1. beta-Ga₂O₃, O monovacancy, charge +1, spin 1/2, on the O site with 3 Ga at a mean 1.91 Å, about Cs symmetry, nucleus: O with 4 Ga at 1.92 to 2.09 Å, 4.23 Å from the atom with the most spin: r²SCAN on HSE06 geometries (remark: this charge is never the stable one; in a test radical the isotropic part was over 25% off the all-electron value) a_iso(¹⁷O) -25.2 MHz, electron–nuclear dipolar coupling constant T for ¹⁷O (A∥ = A_iso + 2T) -2.52 MHz
2. Rh₇Sc₄Ge₆ (Im3̄m), cell and coordinates from the r²SCAN meta-GGA: r²SCAN with spin–orbit coupling resistivity–mean free path product, constant-λ approximation 21.4 ×10⁻¹⁶ Ω m²